{"compound": "BaSrFe2O6", "space_group": "R-3m", "method": "r2SCAN", "volumetric mass density [g/cm3]": 5.75, "decomposition energy (negative if stable) [meV/atom]": 17, "cohesive energy per atom [eV atom⁻¹]": 5.28}
{"compound": "cubic SbAsO3", "space_group": "F-43m", "method": "PBE", "volumetric mass density [g/cm3]": 4.03, "decomposition energy (negative if stable) [meV/atom]": 27, "cohesive energy per atom [eV atom⁻¹]": 4.23}
{"compound": "orthorhombic Ti5FeGe2 (titanium iron germanide)", "space_group": "Cmcm", "method": "PBEsol", "volumetric mass density [g/cm3]": 6.03, "electronic density of states at the Fermi level N(EF) [per eV per atom]": 1.31}
{"compound": "NaCoAs", "space_group": "P4/nmm", "method": "PBE", "volumetric mass density [g/cm3]": 4.87, "decomposition energy (negative if stable) [meV/atom]": 12, "cohesive energy per atom [eV atom⁻¹]": 3.35, "electronic density of states at the Fermi level N(EF) [per eV per atom]": 0.67}
{"compound": "Pr2Dy3Au4", "space_group": "P63/mcm", "method": "r2SCAN", "volumetric mass density [g/cm3]": 10.95, "electronic density of states at the Fermi level N(EF) [per eV per atom]": 0.725}
{"compound": "triclinic Fe2P2O7", "space_group": "P-1", "method": "r2SCAN+U", "volumetric mass density [g/cm3]": 3.85, "decomposition energy (negative if stable) [meV/atom]": -16}
{"compound": "trigonal K2Li2Ge (potassium lithium germanide)", "space_group": "P-3m1", "method": "r2SCAN", "volumetric mass density [g/cm3]": 1.50, "decomposition energy (negative if stable) [meV/atom]": 80, "cohesive energy per atom [eV atom⁻¹]": 1.91, "electronic density of states at the Fermi level N(EF) [per eV per atom]": 0.42}
{"compound": "cubic BaPtO3 (barium platinum oxide)", "space_group": "Pm-3m", "method": "vdW-DF3-opt2", "volumetric mass density [g/cm3]": 9.29, "decomposition energy (negative if stable) [meV/atom]": 166, "electronic density of states at the Fermi level N(EF) [per eV per atom]": 0.85}
{"compound": "AlOF", "space_group": "Pmmn", "method": "r2SCAN+D4", "volumetric mass density [g/cm3]": 3.50, "decomposition energy (negative if stable) [meV/atom]": 74}
{"compound": "BaCu4AlGe3", "space_group": "Cmcm", "method": "r2SCAN", "volumetric mass density [g/cm3]": 6.72, "cohesive energy per atom [eV atom⁻¹]": 3.88, "electronic density of states at the Fermi level N(EF) [per eV per atom]": 0.322}
{"compound": "tetragonal La2O2Te", "space_group": "I4/mmm", "system": "no spin", "method": "r2SCAN", "volumetric mass density [g/cm3]": 6.47, "cohesive energy per atom [eV atom⁻¹]": 6.47}
{"compound": "rhombohedral Cu3UO6 (copper uranium oxide)", "space_group": "R-3", "method": "r2SCAN+U", "volumetric mass density [g/cm3]": 7.26, "decomposition energy (negative if stable) [meV/atom]": 208}
{"compound": "Ba2Mg(BO3)2", "space_group": "R-3m", "method": "r2SCAN", "volumetric mass density [g/cm3]": 5.05, "decomposition energy (negative if stable) [meV/atom]": -32, "cohesive energy per atom [eV atom⁻¹]": 6.22}
{"compound": "LuSbF6", "space_group": "P21/m", "method": "PBE", "volumetric mass density [g/cm3]": 6.26, "decomposition energy (negative if stable) [meV/atom]": 50, "cohesive energy per atom [eV atom⁻¹]": 4.85}
{"compound": "Ge2HF7", "space_group": "R3m", "method": "rev-vdW-DF2", "volumetric mass density [g/cm3]": 2.83, "decomposition energy (negative if stable) [meV/atom]": 84}
{"compound": "orthorhombic Mn-Co-Sn compound Mn2CoSn", "space_group": "Pmm2", "method": "PBE", "volumetric mass density [g/cm3]": 8.38, "decomposition energy (negative if stable) [meV/atom]": 153, "cohesive energy per atom [eV atom⁻¹]": 3.89, "electronic density of states at the Fermi level N(EF) [per eV per atom]": 0.80}
{"compound": "orthorhombic BaBiF6 (barium bismuth fluoride)", "space_group": "Cmme", "method": "r2SCAN", "volumetric mass density [g/cm3]": 5.93, "cohesive energy per atom [eV atom⁻¹]": 4.17, "electronic density of states at the Fermi level N(EF) [per eV per atom]": 0.304}
{"compound": "monoclinic LaPS", "space_group": "P21/m", "method": "r2SCAN+rVV10", "volumetric mass density [g/cm3]": 4.84, "decomposition energy (negative if stable) [meV/atom]": -69, "cohesive energy per atom [eV atom⁻¹]": 5.54}
{"compound": "tetragonal TlAgS (thallium silver sulfide)", "space_group": "P4/nmm", "method": "r2SCAN+rVV10", "volumetric mass density [g/cm3]": 8.24, "decomposition energy (negative if stable) [meV/atom]": 10, "cohesive energy per atom [eV atom⁻¹]": 3.14}
{"compound": "trigonal Sc-Rh-Sn compound ScRh2Sn2", "space_group": "P-3m1", "method": "r2SCAN", "volumetric mass density [g/cm3]": 8.46, "cohesive energy per atom [eV atom⁻¹]": 5.04, "electronic density of states at the Fermi level N(EF) [per eV per atom]": 0.297}
{"compound": "Y3C6S2", "space_group": "P-3m1", "method": "r2SCAN", "volumetric mass density [g/cm3]": 4.20, "cohesive energy per atom [eV atom⁻¹]": 6.61, "electronic density of states at the Fermi level N(EF) [per eV per atom]": 0.33}
{"compound": "Ca2PbO4", "space_group": "Pbam", "method": "r2SCAN+rVV10", "volumetric mass density [g/cm3]": 6.11, "decomposition energy (negative if stable) [meV/atom]": -46, "cohesive energy per atom [eV atom⁻¹]": 5.13}
{"compound": "orthorhombic Tl2Cu2SiTe4", "space_group": "Ibam", "method": "r2SCAN+rVV10", "volumetric mass density [g/cm3]": 7.16, "cohesive energy per atom [eV atom⁻¹]": 3.26, "electronic density of states at the Fermi level N(EF) [per eV per atom]": 0.077}
{"compound": "tetragonal YOsGe (yttrium osmium germanide)", "space_group": "P4/nmm", "method": "r2SCAN", "volumetric mass density [g/cm3]": 9.75, "decomposition energy (negative if stable) [meV/atom]": 95, "cohesive energy per atom [eV atom⁻¹]": 5.93, "electronic density of states at the Fermi level N(EF) [per eV per atom]": 0.68}